Simulation summary

- baddeleyite-type hafnium(IV) oxide, point defect O$_{\mathrm{i}}$, charge -1, spin 1/2, about C1 symmetry, nucleus: Hf with 8 O at 2.05 to 2.32 Å, 2.18 Å from the atom with the most spin: PBEsol on HSE06 geometries (remark: this charge is never the stable one; the isotropic part lacks core polarization) Hf-177 isotropic HFCC -16.3 MHz, b(¹⁷⁷Hf) in A∥ = a + 2b -0.49 MHz